First-principles data

Crystal; Space group; Method; Remark; Formation energy [eV/atom]
Cu2CdSiSe2Te2; #42; DFT (r2SCAN); -; -0.3
Pb2HgZn3Te6; #156; MS0; doubtful: it includes the strain energy of another functional's geometry; -0.3
Sc2Br4ICl; Cm; DFT (LDA); doubtful: it includes the strain energy of another functional's geometry; -2.0
Na2Pt3Se4; #69; PET-OMat-S (machine-learned potential); doubtful: it relaxed to a cell whose proportions differ from the given one's by over 8%; -0.5
Sr3GeO; #74; DFT (PBEsol); -; -1.5
MnPd2PtO6; Cmmm; DFT (PBEsol); -; -0.8
Zr4SSe7; #156; MACE-MPA-0 (machine-learned potential); doubtful: it includes the strain energy of another functional's geometry; -1.4
In6P3AsSb2; #156; DFT (LDA); -; -0.1